According to r²SCAN, SnCr₂CoO₆ [R3] has a highest spin moment of any atom of 2.900 μB.
At the PET-OMat-S (machine-learned potential) level, Cd₆Na₃Rb₃AsP₅ [P31m] shows a lowest zone-centre optic mode frequency (negative when imaginary) of 37.71 cm^-1.